Computed values

Task: estimate the DFT-LDA result for trigonal NbHf<sub>4</sub> in P-3m1 (at 1.5 GPa).
Answer: electronic density of states near the Fermi level (within about 0.2 eV) 0.917 states/eV per atom